Simulation summary

Compound & Symmetry & System & Method & Remark & Result \\
\hline
Cu3Au-type PtNi₃ & - & - & DFT (r2SCAN) & without LO-TO splitting & maximum zone-center phonon frequency (no LO-TO splitting) 258 cm^-1 \\
AgCuCl₂ & P3m1, trigonal & - & AM05 & - & hole effective mass (harmonic mean over directions) 1.098 m_0 \\
B2 YZn & - & - & PET-MAD-S 1.6 (machine-learned potential) & without LO-TO splitting & maximum zone-center phonon frequency (no LO-TO splitting) 143 cm^-1 \\
β-tin elemental silicon & I4₁/amd, tetragonal & uniaxially strained by +1.5% along [110] & DFT-PBE & - & DOS near EF (about ±0.2 eV) 0.350 states/eV per atom; avg. Fermi velocity vF 12.75 10⁵ m/s; energy relative to the unstrained structure 2.196 meV per atom; uniaxial stress (tension positive) 2.643 GPa \\